BaNi2GeSi [Amm2], (100) surface, another cut, no spin by r2SCAN+rVV10 -> surface energy σ 1.15 J m⁻²
CaN₂H₄(112) [I4₁/amd] by r2SCAN+rVV10 (remark: perhaps lowered by a distortion) -> surface energy σ 0.44 J m⁻²
Al₆ZnBeAs₈(211) [F-43m] by r²SCAN -> surface energy σ 0.78 J m⁻²
PbHf₂(103) [I4/mmm] by r2SCAN+rVV10 -> surface energy σ 1.66 J m⁻²